According to r2SCAN+rVV10, SiGeSeTe in SnS-type monolayer form, Si and Se up, Ge and Te down (initialized with a polar distortion and relaxed) (remark: not checked against measurements; another form is lower than the polar one) has a lattice constant along the armchair axis of 4.679 Å, a lattice constant along the zigzag axis of 3.872 Å, a thickness between its outer atomic planes of 2.60 Å, a polar displacement of the metals along the armchair axis of 0.568 Å and an electrostatic potential step (vacuum above minus below) of -0.439 V.